HSE06 on r2SCAN geometries gives an In atom (bonded to 5 O at 2.05 to 2.22 Å) in a-InGaZnO4 cooled at a rate of 270 × 10¹² K/s (defect-free, melt-quenched sample 1) (remark: such values missed their lab check, which had only other elements; a learned potential made the glass) a nuclear quadrupole interaction constant C_Q(¹¹⁵In) of -222 MHz.